cubic Pd (Fm-3m), N in an interstitial position, another low site, N next to 6 Pd, 1.96 Å from the nearest ideal Pd site by DFT-r2SCAN (remark: run without spin, though r2SCAN would give the crystal moments) -> N vibrational energy ħω (lowest of three modes, frozen host lattice) 52 meV, N LVM energy (middle of 3 modes, fixed host) 52 meV, energy of the highest of the three local vibrational modes of N in a frozen host lattice 52 meV
cubic AlRh (Pm-3m), diffusion of interstitial N, at the highest saddle for diffusion in three dimensions, N next to 2 Al and 2 Rh by DFT-r2SCAN -> energy ħω of the lower of the two N modes transverse to the diffusion path (frozen lattice) 75 meV, higher vibrational energy ħω of N perpendicular to the migration path (host atoms fixed) 91 meV
cubic TaC (Fm-3m), N in an interstitial position, most stable site, N next to 1 C by DFT-r2SCAN -> N vibrational energy ħω (lowest of three modes, frozen host lattice) 85 meV, N LVM energy (middle of 3 modes, fixed host) 85 meV, energy of the highest of the three local vibrational modes of N in a frozen host lattice 111 meV
Ir (Fm-3m), N migration by the interstitial mechanism, at the highest saddle for diffusion in three dimensions, N next to 3 Ir by DFT-r2SCAN -> energy ħω of the lower of the two N modes transverse to the diffusion path (frozen lattice) 89 meV, higher vibrational energy ħω of N perpendicular to the migration path (host atoms fixed) 89 meV